Computed values

PBE+D3(BJ) predicts that S4TaW (space group P-6m2, No. 187) ((0001) plane strained biaxially by -0.5%) has a lattice parameter along the a axis of 3.212 Å, a c of 12.05 Å, a theoretical density of 7.604 g/cm^3, a nearest-neighbor distance averaged over all atoms of 2.433 Å, a smallest first-neighbour distance of tantalum of 2.447 Å and a largest Ta–ligand distance in the first coordination shell of 2.447 Å.

r2SCAN+rVV10 gives C4GeSi3 (space group Pmm2, No. 25) (4 GPa) a lattice parameter along the a axis of 2.579 Å, a length of lattice vector b of 2.818 Å, a c of 11.97 Å, a theoretical density of 3.913 g/cm^3, a nearest-neighbor distance averaged over all atoms of 1.860 Å and a smallest first-neighbour distance of carbon of 1.545 Å.

DFT-PBEsol gives MgZn3O4 (space group Cm) a lattice parameter along the a axis of 11.79 Å, a length of lattice vector b of 3.253 Å, a c of 5.605 Å, a theoretical density of 4.992 g/cm^3, a nearest-neighbor distance averaged over all atoms of 1.968 Å and a conventional unit-cell parameter β of 118.4 deg.

DFT (LDA) gives GaB2N2P (space group P3m1) (at 5 GPa) a lattice parameter along the a axis of 2.958 Å, a c of 7.346 Å, a theoretical density of 4.485 g/cm^3, a nearest-neighbor distance averaged over all atoms of 1.632 Å, a smallest first-neighbour distance of phosphorus of 1.865 Å and a largest P–ligand distance in the first coordination shell of 1.865 Å.

DFT-PBEsol predicts that BrIn2Ni3P (space group R3m, No. 160) ((0001) plane strained biaxially by -2%) has a lattice parameter along the a axis of 5.254 Å, a c of 14.00 Å, a theoretical density of 7.692 g/cm^3, a nearest-neighbor distance averaged over all atoms of 2.325 Å, a smallest first-neighbour distance of bromine of 2.361 Å and a largest Br–ligand distance in the first coordination shell of 2.361 Å.

DFT-PBE predicts that Pb2SSe (space group R-3m, No. 166) has a lattice parameter along the a axis of 4.316 Å, a c of 21.14 Å, a theoretical density of 7.675 g/cm^3, a nearest-neighbor distance averaged over all atoms of 3.033 Å, a smallest first-neighbour distance of lead of 3.014 Å and a largest Pb–ligand distance in the first coordination shell of 3.091 Å.

DFT-PBEsol gives FLi2 (space group P-3m1, No. 164) (uniaxial [11-20] strain of +0.8%) a lattice parameter along the a axis of 2.853 Å, a c of 5.019 Å, a theoretical density of 1.535 g/cm^3, a nearest-neighbor distance averaged over all atoms of 2.011 Å, a smallest first-neighbour distance of lithium of 2.011 Å and a largest Li–ligand distance in the first coordination shell of 2.025 Å.

DFT-PBEsol predicts that Zr3Mo2AlN6 (space group P3m1) (+1.5% uniaxial strain along [0001]) has a lattice parameter along the a axis of 2.953 Å, a c of 17.13 Å, a theoretical density of 7.402 g/cm^3, a nearest-neighbor distance averaged over all atoms of 2.186 Å, a smallest first-neighbour distance of nitrogen of 2.030 Å and a largest N–ligand distance in the first coordination shell of 2.314 Å.